First-principles data

| Formula | Space group | System | Functional | Remark | Surface energy per unit area [J/m²] |
|---|---|---|---|---|---|
| NbSe | P-6m2 | (10-11) surface | r²SCAN+rVV10 | - | 0.92 |
| orthorhombic Hf$_{6}$Zr$_{3}$O(221) slab | Cmc2$_{1}$ | - | r2SCAN meta-GGA | - | 2.01 |
| tetragonal Ga$_{2}$SeS$_{2}$(110) slab | I4$_{1}$md | - | r²SCAN+rVV10 | - | 0.52 |
| hexagonal HfZr(11$\bar{2}$3) slab | P$\bar{6}$m2 | - | r2SCAN meta-GGA | - | 2.08 |
| Hf5Pb3B | P63/mcm | (10-10) surface | r2SCAN meta-GGA | - | 1.18 |
| tetragonal Ta$_{3}$Ge$_{2}$(221) slab | P4/mbm | - | r2SCAN meta-GGA | - | 1.68 |
| SrCu2GeS4 | P3221 | (01-12) surface | r²SCAN+rVV10 | - | 0.72 |
| tetragonal Ca$_{4}$Hg$_{3}$Sb(314) slab | I4/mmm | - | r2SCAN meta-GGA | - | 0.70 |
| monoclinic Cd$_{7}$BeIn$_{16}$Br$_{32}$(10$\bar{1}$) slab | C2/m | - | r2SCAN meta-GGA | - | 0.05 |
| ZrTi3 | P63/mmc | (0001) surface | DFT (PBEsol) | - | 2.01 |
| orthorhombic Tl$_{4}$Nb$_{4}$O$_{13}$(101) slab | Pmma | - | r²SCAN+rVV10 | may be polar | 1.01 |
| triclinic La$_{8}$Sc$_{7}$InO$_{24}$(02$\bar{3}$) slab | P$\bar{1}$ | - | r2SCAN meta-GGA | - | 1.23 |
| orthorhombic aluminium niobate(110) slab | Pbcn | - | r2SCAN meta-GGA | - | 1.20 |
| tetragonal YFeAl$_{5}$(001) slab | P4/mmm | - | r2SCAN meta-GGA | - | 1.30 |
| L12 ScIr$_{3}$(211) slab | - | - | r²SCAN+rVV10 | - | 2.90 |
| monoclinic silicon diselenide(100) slab | P2$_{1}$/c | - | r²SCAN+rVV10 | - | 0.14 |
| tetragonal SrPd$_{2}$Ga$_{2}$(201) slab | P4/nmm | - | r2SCAN meta-GGA | - | 1.01 |
| orthorhombic TiCoNi$_{2}$(102) slab | Amm2 | - | r2SCAN meta-GGA | - | 2.61 |
| orthorhombic SmTiCo$_{11}$(001) slab | Imm2 | - | r2SCAN meta-GGA | - | 2.25 |
| trigonal Na$_{8}$Tl$_{7}$Ni$_{8}$InF$_{48}$(10$\bar{1}$1) slab | P312 | - | r2SCAN meta-GGA | - | 0.47 |
| tetragonal Ta$_{2}$Nb$_{2}$Pd(001) slab | I4/mmm | - | r2SCAN meta-GGA | - | 1.94 |
| WIr2 | Cmcm | (131) surface | r2SCAN meta-GGA | - | 3.32 |
| tetragonal LaB$_{2}$C$_{2}$(201) slab | P4/mbm | - | r2SCAN meta-GGA | - | 1.52 |
| rhombohedral calcium titanium oxide(10$\bar{1}$4) slab | R3c | - | r2SCAN meta-GGA | may be polar | 1.58 |
| orthorhombic Ti$_{3}$ZnO(131) slab | Cmcm | - | r2SCAN meta-GGA | - | 2.04 |
| lanthanum stannate pyrochlore(210) slab | - | - | r2SCAN meta-GGA | may be polar | 1.74 |
| orthorhombic TiVIr$_{2}$(111) slab | Cmcm | - | r2SCAN meta-GGA | - | 2.73 |
| monoclinic LiSb$_{3}$O$_{8}$(110) slab | P2$_{1}$/c | - | r2SCAN meta-GGA | may be polar | 1.53 |
| rhombohedral NaLuTe$_{2}$(10$\bar{1}$4) slab | R$\bar{3}$m | - | r²SCAN+rVV10 | - | 0.45 |
| monoclinic MgSbF$_{5}$(001) slab | P2$_{1}$/c | - | r2SCAN meta-GGA | - | 0.45 |
| monoclinic Fe$_{4}$Co$_{5}$Ge(31$\bar{2}$) slab | C2/m | - | r2SCAN meta-GGA | - | 2.39 |
| kagome-staircase nickel orthovanadate(131) slab | - | - | r2SCAN meta-GGA | - | 1.11 |